formula & space group & case & functional & remark & result \\
\hline
amorphous Si3N4 with 4.3 F and 4.3 NH per nm² & - & etch step (*N)SiF3 + Cl(g) → *N• + SiClF3(g) (Cl• breaking the last Si-N back bond, from the Si side; once the site has reacted with 2 HF), one Si at the site coordinated before the step to F at 1.57, 1.58 and 1.58 Å and N at 1.67 Å, 1.16 nm² simulation cell & r2SCAN+rVV10 & this method missed its lab check on barriers; a higher saddle may lie on the way; its edge-sharing tetrahedra may be unusually reactive; one patch of a glass that a learned potential made; one site of one small amorphous model; semilocal DFT tends to lower or remove radicals' barriers; the product is barely a minimum; the surface is metastable, as it has a lower form & E$_{TS}$ − E$_{products}$(ads) 0.02 eV \\
Si$_{2}$CN$_{4}$ (silicon carbodiimide nitride) & Aea2 & Pd substitutional on Si (PdSi) & DFT-r2SCAN & this charge state isn't settled & minimum Pd–N interatomic distance in charge state +2 1.95 Å; Pd off-site displacement, q = +2 0.36 Å \\
wurtzite AlN & P63mc & Hf on Al's site next to a vacancy of N, charge 0, spin 1, about Cs symmetry, nucleus: Al with 4 N at 1.87 to 1.90 Å, 5.31 Å from the atom with the most spin, mean of 2 alike & r2SCAN on HSE06 geometries & the isotropic part lacks core polarization & ²⁷Al isotropic hyperfine coupling constant 11.8 MHz; ²⁷Al anisotropic hyperfine constant b (A∥ = a + 2b) 0.95 MHz \\
argutite (germanium oxide) & - & As substitutional on Ge adjacent to the Ge vacancy (AsGe–VGe), charge -2, spin 1/2, about C1 symmetry, nucleus: O with 3 Ge at 1.87 to 1.91 Å, 2.67 Å from the atom with the most spin & PBEsol on HSE06 geometries & - & ¹⁷O A$_{iso}$ 0.12 MHz; electron–nuclear dipolar coupling constant T for ¹⁷O (A∥ = A$_{iso}$ + 2T) -4.92 MHz; C$_{Q}$(¹⁷O) 7.05 MHz; local spin population from Voronoi analysis 0.028 electrons \\
Co (cobalt metal) & P6$_{3}$/mmc & freestanding 1.19 nm thick membrane with (0001) surface orientation, made, slab of 6 atomic layers, ordered Cl adlayer (9.6 atoms/nm²) on the top surface, 300 K, transport along [11-20] & r2SCAN on rescaled PBEsol geometries & not checked against measurements; the adsorbed atoms are so close that they probably repel and overlap & width-normalized ballistic conductance 13.9 G₀/nm; ballistic conductance per unit area 0.896 ×10¹⁵ S/m²; per-area ballistic conductance ratio (G/A)/(G/A)_bulk 0.845; σ/σ$_{bulk}$ in the constant relaxation time approximation with τ = τ$_{bulk}$ 0.765; percentage of ballistic conductance carried by majority-spin electrons 53 % \\
4H-carborundum & - & B substitutional on Si adjacent to a Mg substitutional on Si (BSi–MgSi), kk configuration on Si sites, total magnetic moment 2 μ_B for q = -1 and 1 μ_B for q = -2 & HISS & the spin is unsure; such values missed their lab check & free-to-bound emission linewidth at 0 K (electron capture in charge state -1) 0.46 eV; free-to-bound emission linewidth at 0 K (hole capture in charge state -2) 0.40 eV \\
dimer-reconstructed Si(100)-(2×1) surface with each dimer atom capped by one F & - & etch step (*Si)2SiF2 + Cl(g) → (*Si)SiClF2 + *Si• (Cl• breaking the Si-Si back bond; once the site has reacted with 1 F2), 1.18 nm² supercell & r2SCAN+rVV10 & this method missed its lab check on barriers; no saddle was found; semilocal DFT tends to lower or remove radicals' barriers; the path was followed in a higher electronic state & activation barrier relative to the initial state 0.00 eV \\
Ni substituting for Al at the Σ5 (310)[001] symmetric tilt grain boundary in RhAl with the CsCl structure & - & most stable site, solute coverage of 1 atom per 0.84 nm² & DFT-r2SCAN & - & shortest Ni-Al distance from the solute 2.31 Å; shortest Ni-Rh distance from the solute 2.58 Å; Hirshfeld magnetic moment of the Ni solute 0.53 μ_B; site volume of the Ni solute from Voronoi tessellation 14.1 Å^3 \\
decomposition of surface-bound MoO$_{2}$I to surface-bound MoOI and O on Mo(110) already carrying 6.2 O adatoms per nm² & - & supercell area of 1.12 nm² & rev-vdW-DF2 & this method missed its lab check on clean surfaces' barriers; the layer rearranges into a higher form than its reference, and a lower one may exist & energy barrier for the surface reaction from the adsorbed initial state 0.46 eV \\
AlCpI2 adsorbed on Al/Cu-terminated θ-CuAl2(101) & - & - & optB88-vdW//rev-vdW-DF2 & the same calculation in rev-vdW-DF2 missed its lab check & adsorbate binding energy (negative = attractive) -2.02 eV; formation energy w.r.t. Al(s) + CH$_{4}$(g) + HI(g) + H$_{2}$(g) 1.66 eV \\
m-hafnium dioxide & - & Al substitutional on Hf adjacent to a Nb substitutional on Hf (AlHf–NbHf), charge +1, spin 1/2, about C1 symmetry, nucleus: Hf with 7 O at 2.03 to 2.28 Å, 2.28 Å from the atom with the most spin & DFT-HSE06 & a lower, rearranged state exists; the isotropic part lacks core polarization & ¹⁷⁷Hf isotropic hyperfine parameter a$_{iso}$ -14.7 MHz; ¹⁷⁷Hf anisotropic hyperfine parameter b (A∥ = a + 2b) -0.76 MHz \\
amorphous In-Ga oxide (In:Ga = 1:1) & - & O atom (bonded to 2 In and 1 Ga; 3.35 Å from the defect) at an O vacancy (charge 0; the missing O was bonded to 1 In and 2 Ga; nearest metals In at 1.5 Å, Ga at 1.8 Å, Ga at 2.5 Å, Ga at 3.0 Å and Ga at 3.6 Å) & DFT-r2SCAN & not checked against measurements; a learned potential made the glass; with the core hole its sign may differ & O 1s binding energy shift in the initial-state approximation, relative to the O mean in the pristine film -0.21 eV; initial-state oxygen 1s core-electron binding energy minus that of the same atom without the defect 0.20 eV \\